Computed values

Compound; Symmetry; Method; Remark; Formation energy [eV/atom]
orthorhombic RbTaO3; Amm2; DFT-PBE; -; -2.58
rhombohedral PtTe; R-3m; DFT (LDA); doubtful: it includes the strain energy of another functional's geometry; -0.27
orthorhombic Bi2PbSnO6; Pmm2; DFT-PBEsol; -; -1.21
Sn4S5Se2Te; Cm; DFT-PBE; doubtful: it includes the strain energy of another functional's geometry; -0.31